First-principles data

HSE06 + SOC run on silver bismuth titanium sulfide (Ag3Bi3TiS8) (space group R-3m, no. 166) finished: carrier concentration n = p in the undoped material at 600 K = 1.4e+16 per cm³, carrier concentration n = p in the undoped material at 900 K = 6.7e+17 per cm³